Within transition-state theory on HSE06-D3(BJ)//r2SCAN+rVV10, the reaction C6H15OSi* + H* → C6H16OSi at a full inhibitor layer of butyl(dimethylamino)dimethylsilane (bound by SiMe2(nBu)(NMe2) + H* → SiC6H15* + C2H7N; 2.1 per nm²) on amorphous SiO2 with 4.1 OH per nm² (1.45 nm² cell) (remark: r2SCAN+rVV10 missed its lab check on layers' densities and losses; a higher saddle may lie on the way; an unconfirmed saddle; one patch of a glass that a learned potential made; the saddle covers only part of the step; the slab has a lower form; with estimated vibrations) is found to have a Arrhenius activation energy of the forward reaction (250 °C) of 2.03 eV, a log10 of the rate constant of the forward reaction in s⁻¹ (250 °C) of -6.1 and a log10 of the reverse rate constant in s⁻¹ (250 °C) of 10.9.
Within transition-state theory on ωB97M-V//r2SCAN+rVV10, the reaction C2F3O2* + H* → CHF3 + CO2* at a full inhibitor layer of CF3COOH (bound by CF3COOH + NH2* → C2O2F3* + NH3; 3.4 per nm²) on amorphous Si3N4 film surface with NH2 and NH site densities of 4.3 and 4.3 nm⁻², respectively (cell footprint 1.16 nm²) (remark: r2SCAN+rVV10 missed its lab check on layers' densities and losses; its edge-sharing tetrahedra may be unusually reactive; one patch of a glass that a learned potential made; the slab has a lower form) is found to have a Arrhenius activation energy of the forward reaction (250 °C) of 3.06 eV, a log10 of the rate constant of the forward reaction in s⁻¹ (250 °C) of -15.8, a log10 of the reverse rate constant in s⁻¹ (250 °C) of -19.3, a Arrhenius activation energy of desorption of the gaseous product (250 °C) of 0.37 eV and a log10 of the rate constant of desorption of the gaseous product in s⁻¹ (250 °C) of 11.9.
The reaction C5H10F3OSi* + H* → C5H11F3OSi at a full inhibitor layer of (dimethylamino)dimethyl(3,3,3-trifluoropropyl)silane (bound by SiMe2(C2H4CF3)(NMe2) + H* → SiC5H10F3* + C2H7N; 1.8 per nm²) on amorphous Al2O3 with 7.2 OH per nm² (1.11 nm² cell) was studied in transition-state theory on HSE06-D3(BJ)//r2SCAN+rVV10 (remark: r2SCAN+rVV10 missed its lab check on layers' densities and losses; one patch of a glass that a learned potential made; the slab has a lower form), where its Arrhenius activation energy of the forward reaction (250 °C) equals 1.23 eV, its log10 of the rate constant of the forward reaction in s⁻¹ (250 °C) equals 0.6, its log10 of the reverse rate constant in s⁻¹ (250 °C) equals 13.0, its Arrhenius activation energy of desorption of the gaseous product (250 °C) equals 1.14 eV and its log10 of the rate constant of desorption of the gaseous product in s⁻¹ (250 °C) equals 8.6.